Simulation summary

Formula  System  Theory  Remark  O 1s BE shift (initial state only) vs. mean O BE of the defect-free film [eV]  O 1s BE shift (initial state only, same atom, defective minus pristine) [eV]
amorphous InGaZnO$_{4}$ quenched at 270 K/ps  O atom (bonded to 1 In, 1 Ga and 1 Zn; 3.74 Å from the defect) at interstitial H (charge +1; as a hydroxyl; nearest metals Ga at 2.4 Å, Ga at 2.6 Å, In at 2.7 Å, In at 2.8 Å and Ga at 2.9 Å)  r²SCAN  not checked against measurements; a learned potential made the glass; without the cell's charged background, about 0.2 eV higher per unit of positive charge; with the core hole its sign may differ  0.05  0.31